DFT results

[DFT (r2SCAN)] Sc17WMo3O36 in P1: V/N = 11.3 Å³/atom
[DFT (r2SCAN)] ZrNiAu in Pnma: V/N = 16.5 Å³/atom